First-principles data

We ran HSE06 on MgZnBiSbN4 (Pc) (-1% biaxial strain in the (001) plane) and found that its absorption edge at α = 10 μm⁻¹ is 2.408 eV, its reflectance at 589 nm is 27.57 %, its real part of the complex refractive index at 589 nm is 3.211, its extinction coefficient at 589 nm is 0.005, its real part of the complex refractive index at 193 nm is 2.158 and its extinction coefficient at 193 nm is 1.488. We ran GAM on Pb3NiO4 (R-3c) and found that its maximum local spin moment is 1.279 μB. We ran r²SCAN on Ti4RhCu (Cmmm) and found that its electronic density of states near the Fermi level (within about 0.2 eV) is 0.528 states/eV per atom. We ran PBEsol on KScBi2O6 (R3) (R3 order with 38% unlike pairs) and found that its E_rel (reference: R3 ordering, 100% unlike pairs) is -5.467 meV atom⁻¹. When NaCaIrH6 (P42/mmc) is calculated with HSEsol, the calculated Eg is 4.5 eV. When Al3VO7 (R3m) is calculated with PBEsol, the calculated Eg is 3.2 eV. When SiBr4 (C2/c) (at 8 GPa) is calculated with PBEsol+D3, the conduction-band effective mass is 0.99 m0. When Y4CoPtPd (P2/m) is calculated with PBEsol, the B0 is 88 GPa. When VMoAlGe3 (Cm) is calculated with r2SCAN+SOC, the formation energy is -0.1 eV atom⁻¹. We ran TM on Tl2SeCl4Br2 (I4/mmm) (+3% biaxial strain in the (001) plane, other dimensions held) and found that its calculated Eg is 2.3 eV. When Sr2MgH6 (P-3m1) (+2% uniaxial strain along [11-20]) is calculated with mBEEF, the strain energy is 1.100 meV atom⁻¹ and the uniaxial stress (tension positive) is 1.560 GPa. When NiCuAl2 (P4/mmm) is calculated with LDA, the calculated Eg is 0.0 eV. We ran LDA on ZnCu7 (Fm-3m) and found that its formation energy is 0.0 eV atom⁻¹. When Zr3PtS8 (P-3m1) is calculated with rev-vdW-DF2, the conduction-band effective mass is 0.59 m0. We ran rev-vdW-DF2 on ZrMoSe2Te2 (P-3m1) and found that its volume per atom is 24 Å3/atom. We ran HSE06 on C2N2Te3 (Pnma) (at 1 GPa) and found that its calculated Eg is 2.2 eV. When C2H6Br5SeTa (Cmc21) (-0.8% biaxial strain in the (100) plane) is calculated with mBEEF, the directionally averaged hole effective mass (harmonic mean) is 2.246 m0. When Au2Pb (Fd-3m) (-1% biaxial strain in the (001) plane) is calculated with r²SCAN, the strain energy is 1.660 meV atom⁻¹ and the direction-averaged in-plane stress σip (positive for tension) is -1.191 GPa. When Cs2Sn2O5 (C2/m) is calculated with r²SCAN, the density is 5.355 g cm⁻³, the mean nearest-neighbour (NN) spacing is 2.204 Å, the cell parameter a is 11.68 Å, the unit-cell parameter b is 4.009 Å, the unit-cell parameter c is 7.830 Å and the cell angle beta (conventional cell) is 99.48 degrees. When KPH (P1) is calculated with BEEF-vdW, the calculated direct band gap is 1.984 eV. We ran SCAN+rVV10 on YCuNiGe2 (I-4m2) and found that its reflectance at 589 nm is 43.68 %, its real part of the complex refractive index at 589 nm is 2.668, its extinction coefficient at 589 nm is 2.344, its real part of the complex refractive index at 193 nm is 1.683 and its extinction coefficient at 193 nm is 2.346. When Pb2Cd3SeTe4 (I4mm) (at 4.5 GPa) is calculated with SOGGA11, the volume per atom is 27 Å3/atom. When KRb3Li4Te4 (I4mm) is calculated with PET-MAD-S 1.6+D3(BJ) (machine-learned potential), the volume per atom is 31 Å3/atom. When PdPtNi4B2 (Amm2) (+0.8% biaxial strain in the (001) plane) is calculated with PET-OMat-S (machine-learned potential), the strain energy is 0.856 meV atom⁻¹ and the direction-averaged in-plane stress σip (positive for tension) is 1.664 GPa.